First-principles data

BEEF-vdW on rev-vdW-DF2 geometries run on bare Cu(111) substrate, ordered monolayer of the thiol C11H25NS (R-SH → RS* + ½ H2, R = 11-aminoundecyl), 3.64 molecules per nm², 1 per cell (remark: not checked against measurements) finished: bare-substrate work function = 4.99 eV